With r²SCAN+rVV10//rev-vdW-DF2, we obtain for O<sub>3</sub>* → O<sub>2</sub>* + O* on Ru(10-15) precovered with 2.2 tmm nm⁻² (1.35 nm² cell, tmm: trimethylenemethane) (remark: the same calculation in rev-vdW-DF2 missed its lab check on clean surfaces' barriers; an adsorbed state may be short-lived; it may split as it lands; the layer has a lower arrangement that the search missed; the layer rearranges into a higher form than its reference, and a lower one may exist; the search may have missed a lower arrangement of the layer; the barrier may be far too high, as the top wasn't joined to the reactant; no saddle, as the path falls straight to the products; further bonds break past the saddle) an energy of the proposed path's top above the adsorbed reactant of 0.59 eV.

Calculations on the band of the umbrella of CH3 bonded to C (one mode per cell) at the reacting site after the step O-MoCl4* + AlEt3 → O-MoEtCl3* + AlEt2Cl (earlier: MoCl5 binds at O-H and loses Cl as HCl) on hydroxylated (101) face of α-cristobalite SiO<sub>2</sub> with 4.9 OH nm⁻² present as single silanols (1.6 nm² surface cell) with r²SCAN+rVV10 (remark: not checked against measurements; the product may have lower forms) yield an infrared intensity (per cell, field normal to the surface) of 4.5 km/mol.

Calculations on the recoil ejection of SO2 from the surface of monolayer of MoS2, then modified (S replaced by 2 O: 5.7 per nm²) (kick along the outward normal to the group SO2 as a whole, which has 2 S-O bonds to the surface and whose S lies 0.71 Å below the highest atom, 1.40 nm² cell at 0 K, one trajectory after a recoil of 1.678 eV, the departing fragment being the kicked atoms with any ligands that hung on them, less any that have broken away) with r²SCAN molecular dynamics (remark: may be off, as the trajectory didn't conserve energy well) yield a rise of the departing fragment (at 35.04 fs) of 0.52 Å, a rise of the departing fragment (at 248.04 fs) of 1.01 Å, a rise of the departing fragment (at 305.03 fs) of 1.51 Å, a rise of the departing fragment (at 368.03 fs) of 2.01 Å, a rise of the departing fragment (at 437.03 fs) of 2.52 Å and a rise of the departing fragment (at 512.03 fs) of 3.01 Å.

Calculations on a short-circuited RuAl(110)/Hf<sub>0.5</sub>Zr<sub>0.5</sub>O<sub>2</sub>(001)/RuAl(110) capacitor with a ferroelectric Pca2_1 film (8 cation planes thick, ordered alloy, CsCl-type RuAl strained to fit the film, abrupt single-domain model, polarization counted from cubic fluorite, with 1 O added for each outermost cation at its top interface, polarized toward the top interface) with r²SCAN+rVV10 (remark: the same calculation in HSE06 missed its lab check) yield an electron barrier (interface that the polarization points away from) of 1.62 eV, an electron barrier (interface that the polarization points toward) of 1.53 eV, a hole barrier (interface that the polarization points away from) of 3.00 eV and a hole barrier (interface that the polarization points toward) of 3.08 eV.